Computed values

formula  space group  case  method  remark  formation energy [eV]
Ni3AuSb8  R-3, No. 148  neutral Sb-on-Ni antisite, 48-atom supercell, referenced to the pure elements  PET-OMat-S (machine-learned potential)  -  1.5
AuSnSb  P3m1, No. 156  neutral vacant Sb site, 27-atom supercell, referenced to the pure elements  PBEsol  -  1.1
Zr3PdNiCuAl3  P-6  neutral Zr interstitial, 27-atom cell, from the pure elements  HSE06  doubtful: it includes the strain energy of another functional's geometry  5.0
Pb2AuI7  P-1, No. 2  neutral I self-interstitial, 30-atom supercell, referenced to the pure elements  HSE06  doubtful: it includes the strain energy of another functional's geometry  1.0
CaLaNi4Ge2  P-6m2  neutral Ca-on-La antisite, 32-atom cell, from the pure elements  HSE06  doubtful: it includes the strain energy of another functional's geometry  0.4
Cu7BiO12  Im-3, No. 204  neutral vacant O site, 40-atom supercell, referenced to the pure elements  HSE06  doubtful: it includes the strain energy of another functional's geometry  -0.3
Ti2V3Fe  R-3m, No. 166  neutral vacant Ti site, 24-atom supercell, referenced to the pure elements  PBEsol  -  4.9
InGa4P4Sb  Imm2, No. 44  neutral Ga-on-P antisite (next to 4 Ga), 30-atom supercell, referenced to the pure elements  r²SCAN+D4  -  2.3
Y8Sb3PTe4  R-3m  neutral Sb vacancy, 32-atom cell, from the pure elements  LDA  doubtful: it includes the strain energy of another functional's geometry  4.0
Zr3MnAl3Si2  P-62m, No. 189  neutral vacant Zr site, 27-atom supercell, referenced to the pure elements  r2SCAN  -  2.3
Ti4TaGe3  I4/mcm  neutral Ti vacancy, 32-atom cell, from the pure elements  HSE06  doubtful: it includes the strain energy of another functional's geometry  2.8
NbMoN  P3m1, No. 156  neutral Nb self-interstitial, 27-atom supercell, referenced to the pure elements  MS-PBEl  doubtful: it includes the strain energy of another functional's geometry  4.6
In3GaAl4As8  Cm, No. 8  neutral vacant In site (site 3 of 3), 32-atom supercell, referenced to the pure elements  PET-OMat-S (machine-learned potential)  -  3.0
picotpaulite (Fe2TlS3)  -  neutral vacant S site (4-fold site), 24-atom supercell, referenced to the pure elements  r2SCAN  doubtful  0.8
Co4PtNi3  Pmma  neutral Pt-on-Co antisite (site 1 of 2), 32-atom cell, from the pure elements  PBEsol  -  0.1
Ti3Nb3Si4  Amm2, No. 38  neutral vacant Si site (site 3 of 3), 30-atom supercell, referenced to the pure elements  MACE-MPA-0 (machine-learned potential)  -  3.0
Ba2IrMnO6  Fm-3m, No. 225  neutral vacant Ir site, 40-atom supercell, referenced to the pure elements  r²SCAN+rVV10  doubtful  3.4
Mg2Cd2ZnTe5  I-4m2, No. 119  neutral vacant Zn site, 50-atom supercell, referenced to the pure elements  SevenNet-l3i5+D3(BJ) (machine-learned potential)  -  1.4
Mo6CoPt  P4/mmm  neutral Mo-on-Co antisite, 32-atom cell, from the pure elements  BEEF-vdW  doubtful: it includes the strain energy of another functional's geometry  1.3
hexagonal promethium oxide  -  neutral Li interstitial defect, supercell of 30 atoms, under promethium-rich conditions  vdW-DF-cx  doubtful: it includes the strain energy of another functional's geometry  1.7
BaPd4SnP2  P4/mmm, No. 123  neutral vacant Pd site, 32-atom supercell, referenced to the pure elements  r²SCAN+SOC  doubtful: it includes the strain energy of another functional's geometry  1.4
HfNi2Si3  C2/m, No. 12  neutral C interstitial defect, 48-atom supercell, referenced to the pure elements  rev-vdW-DF2  doubtful: it includes the strain energy of another functional's geometry  2.2
Tl2MnSnTe4  I-42m  neutral Sn vacancy, 32-atom cell, from the pure elements  N12  not the ground state; doubtful: it includes the strain energy of another functional's geometry  2.2
GaAlNAs  Cm  neutral Al-on-As antisite (next to 1 Al and 3 Ga), 36-atom cell, from the pure elements  HSE06  doubtful: it includes the strain energy of another functional's geometry  2.2